Computed values

- corundum (Al₂O₃), gold replacing aluminum (Au_Al), charge +1, spin 1/2, about C1 symmetry, nucleus: Al with 6 O at 1.82 to 2.02 Å, 2.86 Å from the atom with the most spin: PBEsol on HSE06 geometries ²⁷Al CQ -2.35 MHz, site spin magnetisation (Voronoi-cell integration) -0.002 electrons
- surface reaction SiI₂OH(ad) → SiI₂(ad) + OH(ad) on Si-terminated MoSi₂(101̄1) (hexagonal phase): RPBE//rev-vdW-DF2 activation energy from the adsorbed reactant 0.11 eV